Computed values

According to scalar-relativistic PBE0, a neutral Pd atom interacting with a neutral Te atom in vacuum (lowest-energy state found, separate α and β spatial orbitals) (remark: unlike r2SCAN's) has a number of unpaired electrons (n_α − n_β) at r = 0.5 Å of 2.
At the scalar-relativistic LDA level, an isolated pair of neutral Ti and Cs atoms (lowest electronic state found, spin-unrestricted) (remark: unlike r2SCAN's) shows a number of unpaired electrons (n_α − n_β) at r = 0.4 Å of 3 and a number of unpaired electrons (n_α − n_β) at r = 1.5 Å of 3.
At the scalar-relativistic r²SCAN level, a neutral Mg atom interacting with a neutral I atom in vacuum (lowest-energy state found, separate α and β spatial orbitals) shows a number of unpaired electrons (n_α − n_β) at r = 1.8 Å of 1, a number of unpaired electrons (n_α − n_β) at r = 2 Å of 1, a number of unpaired electrons (n_α − n_β) at r = 2.2 Å of 1 and a number of unpaired electrons (n_α − n_β) at r = 2.4 Å of 1.
According to scalar-relativistic r²SCAN, a neutral Cd atom interacting with a neutral Au atom in vacuum (lowest-energy state found, separate α and β spatial orbitals) has a number of unpaired electrons (n_α − n_β) at r = 1.6 Å of 1, a number of unpaired electrons (n_α − n_β) at r = 1.8 Å of 1, a number of unpaired electrons (n_α − n_β) at r = 2 Å of 1, a number of unpaired electrons (n_α − n_β) at r = 2.2 Å of 1 and a number of unpaired electrons (n_α − n_β) at r = 2.4 Å of 1.
At the scalar-relativistic ωB97M-V level, a neutral Cr atom interacting with a neutral La atom in vacuum (lowest-energy state found, separate α and β spatial orbitals) (remark: unlike r2SCAN's) shows a number of unpaired electrons (n_α − n_β) at r = 0.4 Å of 3 and a number of unpaired electrons (n_α − n_β) at r = 1.6 Å of 3.
At the scalar-relativistic r²SCAN level, an isolated pair of neutral Ca and Y atoms (lowest electronic state found, spin-unrestricted) shows a number of unpaired electrons (n_α − n_β) at r = 1.2 Å of 3, a number of unpaired electrons (n_α − n_β) at r = 1.3 Å of 3, a number of unpaired electrons (n_α − n_β) at r = 1.4 Å of 3, a number of unpaired electrons (n_α − n_β) at r = 1.5 Å of 3, a number of unpaired electrons (n_α − n_β) at r = 1.6 Å of 3 and a number of unpaired electrons (n_α − n_β) at r = 1.8 Å of 3.
According to scalar-relativistic r²SCAN, a neutral N atom interacting with a neutral Kr atom in vacuum (lowest-energy state found, separate α and β spatial orbitals) (remark: spin-contaminated, so the true ground state's may differ) has a number of unpaired electrons (n_α − n_β) at r = 0.3 Å of 1 and a number of unpaired electrons (n_α − n_β) at r = 0.35 Å of 1.
At the scalar-relativistic r²SCAN level, an isolated pair of neutral Zn and Ta atoms (lowest electronic state found, spin-unrestricted) shows a number of unpaired electrons (n_α − n_β) at r = 1.4 Å of 5, a number of unpaired electrons (n_α − n_β) at r = 1.5 Å of 5, a number of unpaired electrons (n_α − n_β) at r = 1.6 Å of 5, a number of unpaired electrons (n_α − n_β) at r = 1.8 Å of 5, a number of unpaired electrons (n_α − n_β) at r = 2 Å of 5 and a number of unpaired electrons (n_α − n_β) at r = 2.2 Å of 5.
At the scalar-relativistic MP2 level, a neutral F atom interacting with a neutral K atom in vacuum (lowest-energy state found, separate α and β spatial orbitals) (remark: unlike r2SCAN's) shows a number of unpaired electrons (n_α − n_β) at r = 0.125 Å of 2, a number of unpaired electrons (n_α − n_β) at r = 0.15 Å of 2, a number of unpaired electrons (n_α − n_β) at r = 0.2 Å of 2, a number of unpaired electrons (n_α − n_β) at r = 0.25 Å of 2, a number of unpaired electrons (n_α − n_β) at r = 0.3 Å of 2 and a number of unpaired electrons (n_α − n_β) at r = 0.35 Å of 2.
According to scalar-relativistic r²SCAN, a neutral F atom interacting with a neutral Lu atom in vacuum (lowest-energy state found, separate α and β spatial orbitals) has a number of unpaired electrons (n_α − n_β) at r = 0.9 Å of 2, a number of unpaired electrons (n_α − n_β) at r = 1 Å of 0.00, a number of unpaired electrons (n_α − n_β) at r = 1.1 Å of 0.00, a number of unpaired electrons (n_α − n_β) at r = 1.2 Å of 0.00, a number of unpaired electrons (n_α − n_β) at r = 1.3 Å of 0.00 and a number of unpaired electrons (n_α − n_β) at r = 1.4 Å of 0.00.
According to scalar-relativistic LDA, a neutral O atom interacting with a neutral Lu atom in vacuum (lowest-energy state found, separate α and β spatial orbitals) (remark: unlike r2SCAN's) has a number of unpaired electrons (n_α − n_β) at r = 0.6 Å of 1.
At the scalar-relativistic Hartree-Fock level, a neutral O atom interacting with a neutral P atom in vacuum (lowest-energy state found, separate α and β spatial orbitals) (remark: unlike r2SCAN's) shows a number of unpaired electrons (n_α − n_β) at r = 0.15 Å of 3.
According to scalar-relativistic MP2, a neutral Y atom interacting with a neutral Pd atom in vacuum (lowest-energy state found, separate α and β spatial orbitals) (remark: unlike r2SCAN's) has a number of unpaired electrons (n_α − n_β) at r = 0.45 Å of 1.
At the scalar-relativistic r²SCAN level, an isolated pair of neutral Na and Co atoms (lowest electronic state found, spin-unrestricted) shows a number of unpaired electrons (n_α − n_β) at r = 1.8 Å of 2, a number of unpaired electrons (n_α − n_β) at r = 2 Å of 2 and a number of unpaired electrons (n_α − n_β) at r = 2.2 Å of 2.
At the scalar-relativistic r²SCAN level, a neutral Ar atom interacting with a neutral Br atom in vacuum (lowest-energy state found, separate α and β spatial orbitals) shows a number of unpaired electrons (n_α − n_β) at r = 3 Å of 1.
According to scalar-relativistic CCSD(T), a neutral Cl atom interacting with a neutral V atom in vacuum (lowest-energy state found, separate α and β spatial orbitals) (remark: less sure, as one determinant describes the pair poorly; unlike r2SCAN's) has a number of unpaired electrons (n_α − n_β) at r = 1.5 Å of 2 and a number of unpaired electrons (n_α − n_β) at r = 1.6 Å of 2.
According to scalar-relativistic Hartree-Fock, a neutral Se atom interacting with a neutral Nb atom in vacuum (lowest-energy state found, separate α and β spatial orbitals) (remark: unlike r2SCAN's) has a number of unpaired electrons (n_α − n_β) at r = 1.2 Å of 5 and a number of unpaired electrons (n_α − n_β) at r = 1.3 Å of 5.
According to scalar-relativistic CCSD(T), a neutral Sr atom interacting with a neutral Pd atom in vacuum (lowest-energy state found, separate α and β spatial orbitals) (remark: less sure, as one determinant describes the pair poorly; unlike r2SCAN's) has a number of unpaired electrons (n_α − n_β) at r = 0.7 Å of 0.00.
According to scalar-relativistic Hartree-Fock, an isolated pair of neutral Na and Ti atoms (lowest electronic state found, spin-unrestricted) (remark: unlike r2SCAN's) has a number of unpaired electrons (n_α − n_β) at r = 0.6 Å of 3, a number of unpaired electrons (n_α − n_β) at r = 0.7 Å of 3, a number of unpaired electrons (n_α − n_β) at r = 0.8 Å of 5 and a number of unpaired electrons (n_α − n_β) at r = 0.9 Å of 5.
According to scalar-relativistic r²SCAN, a neutral Pd atom interacting with a neutral Tl atom in vacuum (lowest-energy state found, separate α and β spatial orbitals) has a number of unpaired electrons (n_α − n_β) at r = 1 Å of 3, a number of unpaired electrons (n_α − n_β) at r = 1.1 Å of 3, a number of unpaired electrons (n_α − n_β) at r = 1.2 Å of 3, a number of unpaired electrons (n_α − n_β) at r = 1.3 Å of 1, a number of unpaired electrons (n_α − n_β) at r = 1.4 Å of 1 and a number of unpaired electrons (n_α − n_β) at r = 1.5 Å of 1.
According to scalar-relativistic ωB97M-V, a neutral Al atom interacting with a neutral Hg atom in vacuum (lowest-energy state found, separate α and β spatial orbitals) (remark: unlike r2SCAN's) has a number of unpaired electrons (n_α − n_β) at r = 1.2 Å of 1.
According to scalar-relativistic Hartree-Fock, a neutral Ag atom interacting with a neutral Pt atom in vacuum (lowest-energy state found, separate α and β spatial orbitals) (remark: unlike r2SCAN's) has a number of unpaired electrons (n_α − n_β) at r = 0.45 Å of 3 and a number of unpaired electrons (n_α − n_β) at r = 1.2 Å of 5.
According to scalar-relativistic PBE0, a neutral Sn atom interacting with a neutral Au atom in vacuum (lowest-energy state found, separate α and β spatial orbitals) (remark: unlike r2SCAN's) has a number of unpaired electrons (n_α − n_β) at r = 0.6 Å of 3.
According to scalar-relativistic MP2, a neutral Ti atom interacting with a neutral Mo atom in vacuum (lowest-energy state found, separate α and β spatial orbitals) (remark: unlike r2SCAN's) has a number of unpaired electrons (n_α − n_β) at r = 0.45 Å of 0.00, a number of unpaired electrons (n_α − n_β) at r = 1.6 Å of 0.00 and a number of unpaired electrons (n_α − n_β) at r = 1.8 Å of 0.00.
At the scalar-relativistic r²SCAN level, an isolated pair of neutral Be and Ca atoms (lowest electronic state found, spin-unrestricted) shows a number of unpaired electrons (n_α − n_β) at r = 0.3 Å of 2, a number of unpaired electrons (n_α − n_β) at r = 0.35 Å of 0.00, a number of unpaired electrons (n_α − n_β) at r = 0.4 Å of 0.00, a number of unpaired electrons (n_α − n_β) at r = 0.45 Å of 2, a number of unpaired electrons (n_α − n_β) at r = 0.5 Å of 2 and a number of unpaired electrons (n_α − n_β) at r = 0.6 Å of 2.
At the scalar-relativistic Hartree-Fock level, an isolated pair of neutral C and Re atoms (lowest electronic state found, spin-unrestricted) (remark: unlike r2SCAN's) shows a number of unpaired electrons (n_α − n_β) at r = 0.9 Å of 3.
According to scalar-relativistic Hartree-Fock, an isolated pair of neutral Fe and Pd atoms (lowest electronic state found, spin-unrestricted) (remark: unlike r2SCAN's) has a number of unpaired electrons (n_α − n_β) at r = 1.3 Å of 4.
At the scalar-relativistic CCSD(T) level, a neutral P atom interacting with a neutral Tl atom in vacuum (lowest-energy state found, separate α and β spatial orbitals) (remark: unlike r2SCAN's) shows a number of unpaired electrons (n_α − n_β) at r = 0.5 Å of 0.00, a number of unpaired electrons (n_α − n_β) at r = 0.6 Å of 2 and a number of unpaired electrons (n_α − n_β) at r = 2 Å of 0.00.
At the scalar-relativistic LDA level, an isolated pair of neutral Os atoms (lowest electronic state found, spin-unrestricted) (remark: unlike r2SCAN's) shows a number of unpaired electrons (n_α − n_β) at r = 0.6 Å of 0.00, a number of unpaired electrons (n_α − n_β) at r = 0.8 Å of 4, a number of unpaired electrons (n_α − n_β) at r = 0.9 Å of 4 and a number of unpaired electrons (n_α − n_β) at r = 2 Å of 2.
At the scalar-relativistic r²SCAN level, a neutral S atom interacting with a neutral W atom in vacuum (lowest-energy state found, separate α and β spatial orbitals) shows a number of unpaired electrons (n_α − n_β) at r = 0.25 Å of 0.00, a number of unpaired electrons (n_α − n_β) at r = 0.3 Å of 2, a number of unpaired electrons (n_α − n_β) at r = 0.35 Å of 2, a number of unpaired electrons (n_α − n_β) at r = 0.4 Å of 0.00, a number of unpaired electrons (n_α − n_β) at r = 0.45 Å of 0.00 and a number of unpaired electrons (n_α − n_β) at r = 0.5 Å of 0.00.
According to scalar-relativistic r²SCAN, a neutral P atom interacting with a neutral Zr atom in vacuum (lowest-energy state found, separate α and β spatial orbitals) has a number of unpaired electrons (n_α − n_β) at r = 0.5 Å of 1, a number of unpaired electrons (n_α − n_β) at r = 0.6 Å of 1, a number of unpaired electrons (n_α − n_β) at r = 0.7 Å of 1, a number of unpaired electrons (n_α − n_β) at r = 0.8 Å of 1, a number of unpaired electrons (n_α − n_β) at r = 0.9 Å of 1 and a number of unpaired electrons (n_α − n_β) at r = 1 Å of 3.
According to scalar-relativistic r²SCAN, a neutral C atom interacting with a neutral Zn atom in vacuum (lowest-energy state found, separate α and β spatial orbitals) has a number of unpaired electrons (n_α − n_β) at r = 0.125 Å of 0.00, a number of unpaired electrons (n_α − n_β) at r = 0.15 Å of 0.00, a number of unpaired electrons (n_α − n_β) at r = 0.2 Å of 0.00, a number of unpaired electrons (n_α − n_β) at r = 0.25 Å of 0.00, a number of unpaired electrons (n_α − n_β) at r = 0.3 Å of 0.00 and a number of unpaired electrons (n_α − n_β) at r = 0.35 Å of 0.00.